First-principles data

r²SCAN+rVV10 run on initially bare tetragonal SrTiO3(001), TiO2-ended, after replacing 14.9 O per nm² by S, lateral cell area of 1.21 nm² (remark: a rebuilt layer, which a real surface needn't reach; from a provisional projection) finished: mean ICOHP in the starting surface of the titanium–oxygen back bonds that remain intact, surface Ti subsequently bonded to 1 added S = -4.60 eV, mean ICOHP of the intact Ti–O back bonds after modification, for surface Ti bonded to 1 added S = -4.51 eV
r²SCAN+rVV10 run on Ce_Zn at the 180° (213̄0) domain wall in wurtzite ZnO, IDB* inversion domain boundary, kinks every 2½ unit cells, wall step by motion of these kinks, defect charge +2, 1 defect per 89 Å² of wall (remark: one structure has almost no gap) finished: shortest bond length of Ce at its most favourable position at the domain wall = 2.11 Å, QB(Ce), lowest-energy site at the wall = 2.31 e, shortest Ce bond length in the preferred domain = 2.12 Å, QB(Ce), lower-energy domain = 2.30 e
HSE06 (relaxed in HSE06) run on substitutional Cl on the O site in amorphous In-Ga-O (In:Ga = 1:2), at an O site originally bonded to Ga at 1.79 Å, Ga at 1.83 Å (remark: a learned potential made the glass; not checked against measurements; one site in one model) finished: Fermi level, counted upwards from the conduction band minimum, at which the ion takes two electrons and parts into a neutral O vacancy and a distant ion (charge +1) = -0.22 eV
HSE06 run on cubic BN [F4̄3m, no. 216], complex formed by a carbon atom occupying a nitrogen lattice site and a carbon atom occupying a nitrogen lattice site (CN–CN), ground-state structure at each charge state q (remark: not checked against measurements) finished: Fermi level above EV at which the stable charge state changes between +1 and 0, for a hydrostatic volume change of -1.5% = 0.023 eV, Fermi level above EV at which the stable charge state changes between +1 and 0, for a hydrostatic volume change of +1.5% = 0.105 eV, ε(+1/0) − E_VBM for the lowest-energy orientation under [110] uniaxial stress at +1% strain = 0.024 eV
HSE06 run on a Si vacancy near the interface of HfO2/SiO2 on Si(001), 3.0 Å into the Si from interface 1, the upper (001) face of Si against SiO2, at a site bonded to 4 Si (remark: one site in one model) finished: net spin moment, q = -2 = 0.00 μB, smallest Si-Si interatomic distance across the vacant site (charge state -2) = 2.57 Å
r²SCAN+rVV10 run on polar o-phase (Pca21) Hf₀.₅Zr₀.₅O₂ (001) film with 6 layers of metal ions and vacuum on both sides, c as polar axis, alternating Hf and Zr planes, 1×2 cell, positive face terminated by 2 OH⁻ and negative face by 2 H⁺, 1 Ba for Hf with 1 O vacancy per cell of 53 Å², dopants in the outermost cation layer on the negative side (remark: not checked against measurements; sensitive to the arrangement of H; the k-mesh can miss a band edge) finished: IP of the P+ surface = 6.78 eV, E_vac − E_VBM at the negative polar surface = 6.35 eV, EA (positive polar face) = 2.65 eV, χ (P⁻ surface) = 2.22 eV, theoretical bandgap (counting any surface states) = 4.13 eV
RPBE run on diffusion of Si along the Rh(111)–α-quartz SiO₂(0001) coincidence boundary, SiO₂ being O-terminated, surface cell ratio 13:4, misorientation 13.9°, ε1 = -1.5% and ε2 = -1.5% in SiO₂ (remark: the same calculation in r2SCAN missed its lab check; an idealized interface; metastable, as the host can rebuild around the defect) finished: segregation energy from the Rh lattice interior, most stable bulk site as reference (negative = stable segregation) = -3.13 eV
HSE06 run on α-quartz SiO₂ [P3₂21, no. 154], complex formed by copper in an interstitial position and a tin atom occupying a silicon lattice site (Cuᵢ–Sn(Si)), charge +2, spin 1/2, about C1 symmetry, nucleus: Cu with 4 O at 1.87 to 2.22 Å, part of the defect and with the most spin (remark: transition-metal guests' couplings missed their lab check; the orbital term is left out, and may be large) finished: ⁶³Cu anisotropic hyperfine constant b (A∥ = a + 2b) = 280 MHz
r2SCAN run on Si, complex formed by chromium in an interstitial position and a substitutional zinc atom (Crᵢ–Zn(Si)), total magnetic moment 4 μB for q = 0 and 5 μB for q = -1 finished: configuration-coordinate difference ΔQ between the q = 0 and q = -1 equilibrium geometries = 1.17 amu^½ Å, maximum displacement of any atom between the q = 0 and q = -1 geometries = 0.07 Å
DD-r²SCAN run on Ge, complex formed by fluorine in an interstitial position and a germanium vacancy (Fᵢ–Vac(Ge)), ground-state structure at each charge state q (remark: the spin is unsure) finished: trap level Et − Ev (0/1-) = 0.24 eV, pressure derivative of the (0/-1) level position above the valence-band maximum = 9 meV/GPa, shift per unit pressure of the (0/-1) trap depth measured from the conduction band edge, EC − ET = 39 meV/GPa
rev-vdW-DF2 run on Mo(110), with half a layer of O in threefold hollows (2×1), band of the rock of CH3 bonded to N (the highest in wavenumber of 4 such; one mode per cell) at the reacting site after the step SiMe3(NMe2) → SiMe3* + NMe2*, 1.1 nm² cell (remark: such values missed their lab check in r2SCAN+rVV10; the product may have lower forms) finished: band position (harmonic approximation) = 1171 cm⁻¹
r²SCAN+rVV10 run on Sr-doped antipolar orthorhombic Pbca HfO₂ with 6.25% Sr on the cation sites and 3.12% charge-compensating O vacancies on the O sites, 0% biaxial strain relative to the polar phase's (001) plane, lowest-energy orientation for this phase, one Hf₃₀Sr₂O₆₂ SQS cell finished: average Bader charge of Sr = 1.60 e, average Bader charge of Hf = 2.72 e, average Bader charge of O = -1.37 e
optB86b-vdW on r²SCAN geometries run on trigonal Ni₂Al₃ [P3̄m1, no. 164], scandium diffusion by exchange with a vacancy, substitutional on the Al site, paired with V_Al (remark: not checked against measurements; an upper bound; activation energies built on it missed their lab check) finished: migration barrier within the (001) plane = 1.25 eV, upper bound on the 3D migration barrier = 1.59 eV, highest transition-state energy among the impurity hops, referenced to the ground-state impurity–vacancy complex = 0.26 eV
r²SCAN+rVV10 run on tetragonal (P42/nmc) HfO2 with Sc on 9.38% of the cation sites and V on 9.38% of the cation sites, stress-free, one quasi-random Hf26Sc3V3O64 cell (remark: not checked against measurements; the tetragonal cell is distorted, and is tetragonal only on average; the cell is held, and may deform if free) finished: average ion-clamped dielectric constant ε∞ = 4.95
rev-vdW-DF2//r²SCAN+rVV10 run on bare RuO2(110), etch step *Ru + *OH + HBr(g) → *Ru-Br + H2O(g) (HBr turning OH into H2O; once the site has reacted with 1 HBr), 1.18 nm² cell (remark: not checked against measurements; its electronic state is in doubt; r2SCAN+rVV10's magnetism here may be an artefact) finished: overall reaction energy, separated reactants to separated products = 0.53 eV, most favorable ΔEr among the sites examined, with reactants and products both at infinite separation = -0.37 eV, ΔE from separated reactants to adsorbed products, prior to desorption = -1.62 eV
HSE06-D3(BJ)//r²SCAN+rVV10 run on clean (110) face of InP, reaction Sb2(g) → Sb2* (adsorption of a growth species), 1.47 nm² slab cell (remark: not checked against measurements) finished: adsorption energy E_ads (negative if bound) = -2.25 eV
RPBE//rev-vdW-DF2 run on SiH3Cl adsorbed on Si-terminated tetragonal MoSi2(112) precovered with 3.6 (Cp) per nm², 1.65 nm² cell (remark: the same calculation in rev-vdW-DF2 missed its lab check on clean surfaces; the search may have missed a lower arrangement of the layer) finished: E_ads (negative if bound) = 0.23 eV
r2SCAN run on V_Al near the interfaces of Si₃N₄ on polar-terminated Al₀.₂₅Ga₀.₇₅N, 3.9 Å into the Al₀.₂₅Ga₀.₇₅N from interface 2 (N-face (0001̄) Al₀.₂₅Ga₀.₇₅N against Si₃N₄), site bonded to 4 N (remark: one site in one model; a nearby site is lower; a lower state of another sort isn't counted; the same calculation in HSE06 missed its lab check) finished: (-1/-2) charge transition level above the VBM of Al₀.₂₅Ga₀.₇₅N = 1.64 eV
r2SCAN run on H interstitial near the HfO₂–Si(001) interface, 0.2 Å into the Si from interface 1, the upper (001) face of Si against HfO2, bonded to 1 O at charge +1, bonded to 2 Hf at charge -1 (remark: one site in one model; one charge is only metastable; its rebonding leaves an atom further out short of a bond; its depth differs with its charge; the same calculation in HSE06 missed its lab check) finished: thermodynamic transition level ε(+1/0) relative to the Si valence band maximum = 2.22 eV, thermodynamic transition level ε(0/-1) relative to the Si valence band maximum = -0.03 eV
HSE06 run on a-Al₂O₃-coated a-InGaZnO₄, O atom (bonded to 1 H at 1.00 Å, 1 Ga at 1.90 Å and 1 Zn at 1.95 Å; bonded to the added H; 1.5 Å into the amorphous InGaZnO4 from the interface) at an O vacancy with added 2 H (charge +2; 1.7 Å into the amorphous InGaZnO4 from the interface) in a stack (remark: one small model of the interface) finished: ground-state IAO charge of O = -0.85 e
r²SCAN+rVV10//rev-vdW-DF2 run on AlH(CH₃)₂* → AlH(CH₃)* + CH₃* on the Al/Rh-terminated RhAl(110) surface with 15.8 preadsorbed Al atoms/nm², simulation cell of 1.01 nm² in the surface plane (remark: the same calculation in rev-vdW-DF2 missed its lab check on clean surfaces' barriers; the surface itself rearranges; an adsorbed state may be short-lived) finished: reverse Ea relative to isolated adsorbed products = 0.12 eV
PBEsol on r²SCAN geometries run on cubic HfC [Fm3̄m, no. 225], lanthanum impurity atoms dissolved, chemical-potential range limited by precipitation of the pure elements or by vacancies forming spontaneously, without other compounds as competing phases (remark: the same calculation in r2SCAN missed its lab check; this route is in doubt) finished: activation energy for Hf-vacancy-mediated diffusion at equilibrium under Hf-rich conditions, referenced to the most stable site = 10.36 eV, Q (V_Hf mechanism, equilibrium, C-rich, from the most stable site) = 9.14 eV
r²SCAN with half a core hole run on In-Zn-O in the amorphous phase (In:Zn at. ratio 5:1), O atom (neighbours In at 2.08 Å (which has 5 O), In at 2.14 Å (6 O), In at 2.21 Å (6 O), In at 2.30 Å (6 O)), defect-free, melt-quenched sample 5, broadened by 1 eV, energy scale aligned to the experimental peak of ZnO (remark: such values missed their lab check; a learned potential made the glass) finished: O K-edge onset energy (σ = 0.25 Mb) = 531.87 eV, intensity-weighted mean energy of the O K-edge absorption (528–548 eV) = 538.44 eV, energy position of peak 1 of 2 in the O K-edge X-ray absorption near-edge structure = 534.1 eV, O K-edge absorption peak energy (2nd of 2 peaks) = 540.1 eV
LAK on r²SCAN geometries run on Ga-Zn-O in the amorphous phase (Ga:Zn at. ratio 1:2), Zn atom (neighbours O at 1.87 and 1.88 Å; nearest metal Zn at 2.59 Å; 2.51 Å from the defect) at an O vacancy holding one H (charge 0; as H on metal; the missing O was bonded to 1 Ga and 3 Zn; nearest metals Ga at 2.0 Å, Zn at 2.0 Å, Zn at 2.5 Å, Zn at 2.5 Å and Zn at 2.8 Å) (remark: a learned potential made the glass; this form is never the stable one in HSE06) finished: s contribution to the local spin moment in the PAW sphere = 0.071 electrons, p spin population ρp inside the atom's PAW sphere = 0.064 electrons, net spin of d character in the atom's projector augmented-wave sphere = 0.012 electrons
r2SCAN run on GaAs, complex formed by hydrogen in an interstitial position and a sulfur atom occupying an arsenic lattice site (Hᵢ–S(As)), M_tot = 0 μ_B at q = +2, M_tot = 1 μ_B at q = +1, metastable state at q = +1 (remark: one charge is never the lowest (negative U); the pair isn't bound at some charges; this method missed its lab check) finished: trap level Et − Ev (2+/1+) = 0.66 eV, trap depth Ec − Et (2+/1+) = 0.30 eV
TASK run on V_O–N complex near the interface of SiO₂ with Si(001), model 3, at a depth of 5.6 Å in amorphous SiO₂ from interface 1 (remark: one site in one model; one charge is only metastable; the same calculation in HSE06 missed its lab check) finished: thermodynamic transition level ε(0/-1) relative to the Si valence band maximum = -0.66 eV
r2SCAN run on an extra N atom in amorphous Ru72B28, mean over cells, most stable site half filled in equilibrium with ideal N2 gas (remark: not checked against measurements; a most stable site has a host atom moved to another place, and a lower one may have been missed; a learned potential made the glass) finished: log₁₀ P (gas pressure P in bar) at 25 °C = 18.5, log₁₀ P (gas pressure P in bar) at 100 °C = 16.7, log₁₀ P (gas pressure P in bar) at 400 °C = 13.3
r²SCAN+rVV10 run on (0001) surface of β-Si₃N₄ terminated by NH₂ (6.0 nm⁻²) and NH (6.0 nm⁻²), etch step (*N)2(*NH)Ge(NH2) + HF(g) + H2O(g) → (*N)2(*NH)GeF + H2O(g) + NH3(g) (HF replacing NH2, with H2O as the proton's relay; Ge in place of the reacting Si atom), periodic slab with a lateral area of 1.50 nm² (remark: this method missed its lab check on barriers) finished: activation energy from the adsorbed state = 0.93 eV
ωB97X-D3(BJ) run on transition state of the gas-phase abstraction Rh(EtCp)(chd) + F → Rh(cyclo[C(CHCH3)CHCHCHCH])(chd) + HF, doublet path; chd: 1,3-cyclohexadiene finished: C···H separation in the bond undergoing cleavage = 1.35 Å, C-H Mayer bond order (breaking bond) = 0.51, interatomic distance R(F-H) of the incipient bond = 1.18 Å, Mayer bond order of the forming F-H bond = 0.43
TASK on r²SCAN geometries run on cubic In₂O₃ (Ia-3) doped with 1.9×10²¹ cm⁻³ I (4.17% of the O sites), periodic neutral impurities, r2SCAN lattice of the undoped host, spin-orbit coupling neglected (remark: the same calculation in HSE06 missed its lab check) finished: theoretical change in the gap between the host-like VBM and CBM on doping = -0.001 eV
DD-RSH-CAM run on MgZn7Se8 [F-43m], Sn on Zn's site, an ordered alloy, on the 4b site with 4 Se neighbours at a mean 2.47 Å (remark: a further charge may be stable) finished: max. stable charge state q = 2 e, lowest charge state that is stable = 0.00 e
PBE0-D3(BJ)//ωB97X-D3(BJ) run on gas-phase ligand exchange Ni(CH2CHCH2)Cp + Al(C2H5)3 → Ni(C2H5)Cp + Al(CH2CHCH2)(C2H5)2 (remark: not checked against measurements) finished: reaction enthalpy ΔHr (298 K) = 81.9 kJ/mol